Simulation summary

| Compound | Case | Theory | Net spin on the atom (in its Voronoi cell) [electrons] |
|---|---|---|---|
| zircon-type HfSiO4 | V_Si-P_Si pair, charge 0, spin 1/2, about C1 symmetry, nucleus: Hf with 8 O at 1.96 to 2.41 Å, 3.18 Å from the atom with the most spin | r2SCAN on HSE06 geometries | -0.002 |